{"formula": "cubic GeSi₇", "sg": "P4̄3m, no. 215", "case": "(100) face", "xc": "the study of adsorption in HSE06+D4 (starting from r²SCAN's structures)", "HSE06-D4 adsorption energy of CO [eV]": -1.08}
{"formula": "alpha-zirconium monosilicide", "sg": "Pnma, no. 62", "xc": "r²SCAN+rVV10", "computed electronic band gap [eV]": 0.00, "measured": "band gap = 0 eV (B27, metallic, no gap)"}
{"formula": "FeWO4", "sg": "P-1", "xc": "r²SCAN+U", "density [g/cc]": 7.45, "decomposition energy (negative if stable) [meV per atom]": -79, "measured": "FeWO4 (ferberite, P2/c): density = 7.51 g/cm³"}
{"formula": "orthorhombic PbBiO₂Cl", "sg": "Cmcm, no. 63", "xc": "r²SCAN+rVV10", "formation energy from the elements [eV per atom]": -1.49}